Simulation summary

crystal; case; theory; remark; quadrupole coupling C_Q of ⁶⁷Zn [MHz]; field-gradient asymmetry η
amorphous InGaZnO4; "Zn atom (neighbours O at 1.97, 1.99, 2.01, 2.09 and 2.30 Å; nearest metal Ga at 2.95 Å; 2.18 Å from the defect) at interstitial H (charge +1; as a hydroxyl; nearest metals Zn at 2.2 Å, Zn at 2.4 Å, Zn at 2.7 Å, In at 2.7 Å and In at 2.9 Å)"; HSE06 on r2SCAN geometries; "such values missed their lab check; a learned potential made the glass"; 20.5; 0.38